formula & symmetry & case & method & result & observed \\
\hline
AlAsCl$_{7}$Li & P6$_{3}$mc & - & r2SCAN+D4 & D$_{calc}$ 2.04 g/cm^3; energy relative to the most stable decomposition products 70 meV per atom & - \\
thallium hafnium iodide Tl$_{2}$HfI$_{6}$ & P2$_{1}$/c & - & r2SCAN+rVV10 & D$_{calc}$ 6.33 g/cm^3; energy relative to the most stable decomposition products -40 meV per atom; energy of cohesion 3.17 eV atom⁻¹ & - \\
barium indium osmium oxide Ba$_{2}$InOsO$_{6}$ & Fm$\bar{3}$m & - & r²SCAN & D$_{calc}$ 8.03 g/cm^3; energy relative to the most stable decomposition products -50 meV per atom; energy of cohesion 5.39 eV atom⁻¹ & - \\
K₃AgSnS₄ & P2₁, monoclinic & - & r²SCAN & D$_{calc}$ 2.97 g/cm^3; energy of cohesion 3.24 eV atom⁻¹ & - \\
BiClH$_{2}$Na$_{6}$ & R3 & - & r2SCAN+rVV10 & D$_{calc}$ 3.10 g/cm^3; energy of cohesion 2.23 eV atom⁻¹ & - \\
iron gallium chromium oxide FeGa$_{2}$CrO$_{6}$ & Pc & - & r2SCAN+U & D$_{calc}$ 5.81 g/cm^3 & - \\
F$_{4}$KO$_{2}$Re & P$\bar{4}$2$_{1}$m & - & r2SCAN+rVV10 & D$_{calc}$ 4.01 g/cm^3; energy relative to the most stable decomposition products -7 meV per atom; energy of cohesion 4.72 eV atom⁻¹ & - \\
SrMgSn & P63mc & - & optB86b-vdW & D$_{calc}$ 4.38 g/cm^3; energy relative to the most stable decomposition products 41 meV per atom; D(E$_{F}$) 0.11 per eV per atom & - \\
Nb2WAu2 & I4/mmm & - & r²SCAN & D$_{calc}$ 14.77 g/cm^3; energy relative to the most stable decomposition products 13 meV per atom; energy of cohesion 5.67 eV atom⁻¹; D(E$_{F}$) 0.51 per eV per atom & - \\
Rb3Mo2F9 & R3m & - & r2SCAN+U & D$_{calc}$ 4.17 g/cm^3; energy relative to the most stable decomposition products 56 meV per atom & - \\
AsCrO$_{3}$ & P$\bar{3}$1c & - & r2SCAN+U+rVV10 & D$_{calc}$ 4.50 g/cm^3; energy relative to the most stable decomposition products -2 meV per atom & - \\
PaU2Sb2N3 & P4/nmm & - & r²SCAN & D$_{calc}$ 10.33 g/cm^3; energy relative to the most stable decomposition products 47 meV per atom; energy of cohesion 6.02 eV atom⁻¹; D(E$_{F}$) 0.51 per eV per atom & - \\
Cl$_{6}$P & P$\bar{1}$ & - & r2SCAN+D4 & D$_{calc}$ 2.05 g/cm^3 & - \\
iron vanadium oxide Fe$_{3}$VO$_{6}$ & R32 & - & r2SCAN+U & D$_{calc}$ 5.13 g/cm^3 & - \\
F$_{4}$I$_{2}$Os & C2/m & - & r²SCAN & D$_{calc}$ 5.46 g/cm^3; energy of cohesion 3.31 eV atom⁻¹ & - \\
potassium molybdenum chloride KMo$_{2}$Cl$_{7}$ & C2 & - & r²SCAN & D$_{calc}$ 3.18 g/cm^3; energy relative to the most stable decomposition products 15 meV per atom; energy of cohesion 3.54 eV atom⁻¹ & - \\
AsCl$_{6}$Cs$_{3}$ & R$\bar{3}$c & - & r2SCAN+rVV10 & D$_{calc}$ 3.12 g/cm^3; energy relative to the most stable decomposition products 48 meV per atom; energy of cohesion 3.11 eV atom⁻¹ & - \\
full-Heusler CsK$_{2}$Sb & - & - & GGA-PBE & D$_{calc}$ 3.30 g/cm^3; energy of cohesion 1.69 eV atom⁻¹ & - \\
CeSiO4 & I41/amd & no spin & GGA-PBE & D$_{calc}$ 4.94 g/cm^3; energy of cohesion 6.65 eV atom⁻¹ & - \\
Ba$_{4}$Br$_{4}$FN & I222 & - & r²SCAN & D$_{calc}$ 4.59 g/cm^3; energy relative to the most stable decomposition products 1 meV per atom; energy of cohesion 4.30 eV atom⁻¹ & - \\
lithium nickel hydride Li$_{2}$NiH$_{6}$ & Fm$\bar{3}$m & - & r²SCAN & D$_{calc}$ 2.02 g/cm^3; energy relative to the most stable decomposition products 4 meV per atom; energy of cohesion 2.68 eV atom⁻¹ & - \\
lithium germanide LiGe & P4$_{2}$/mmc & - & r²SCAN & D$_{calc}$ 4.22 g/cm^3; energy relative to the most stable decomposition products 88 meV per atom; energy of cohesion 2.94 eV atom⁻¹; D(E$_{F}$) 0.33 per eV per atom & LiGe (I41/a): density 3.75 g/cm³ \\
rubidium silver sulfide RbAgS$_{2}$ & P4/mbm & - & r2SCAN+rVV10 & D$_{calc}$ 4.11 g/cm^3; energy of cohesion 3.09 eV atom⁻¹ & - \\
Ag$_{4}$BaSe$_{2}$Te & Cmcm & - & r2SCAN+rVV10 & D$_{calc}$ 7.09 g/cm^3; energy of cohesion 3.51 eV atom⁻¹ & - \\
F$_{3}$NbO & C2 & - & r2SCAN+rVV10 & D$_{calc}$ 4.14 g/cm^3; energy relative to the most stable decomposition products 56 meV per atom; energy of cohesion 5.69 eV atom⁻¹ & - \\
Mn$_{2}$Rh$_{2}$Ir intermetallic & I4/mmm & - & GGA-PBE & D$_{calc}$ 12.54 g/cm^3; energy relative to the most stable decomposition products 8 meV per atom; energy of cohesion 5.54 eV atom⁻¹; D(E$_{F}$) 0.70 per eV per atom & - \\
Br$_{2}$H$_{4}$S$_{3}$ & C2 & - & rev-vdW-DF2 & D$_{calc}$ 2.40 g/cm^3; energy relative to the most stable decomposition products 92 meV per atom & - \\
NaLi2Bi & Fm-3m & - & r²SCAN & D$_{calc}$ 4.85 g/cm^3; energy relative to the most stable decomposition products -9 meV per atom; energy of cohesion 2.23 eV atom⁻¹ & - \\
Br$_{2}$Co$_{2}$O$_{5}$Sr$_{3}$ & Imm2 & - & r2SCAN+U+rVV10 & D$_{calc}$ 5.27 g/cm^3 & - \\
uranium iron germanide U$_{3}$Fe$_{5}$Ge$_{2}$ & P4/mmm & - & r²SCAN & D$_{calc}$ 12.28 g/cm^3; energy relative to the most stable decomposition products 228 meV per atom; energy of cohesion 4.71 eV atom⁻¹; D(E$_{F}$) 0.91 per eV per atom & - \\
CaH$_{2}$HfO$_{4}$ & Pnc2 & non-spin-polarized & r2SCAN+rVV10 & D$_{calc}$ 5.68 g/cm^3; energy of cohesion 5.81 eV atom⁻¹ & - \\
manganese iron oxide Mn$_{3}$Fe$_{2}$O$_{6}$ & C2/m & - & r2SCAN+U+rVV10 & D$_{calc}$ 5.17 g/cm^3; energy relative to the most stable decomposition products 82 meV per atom & - \\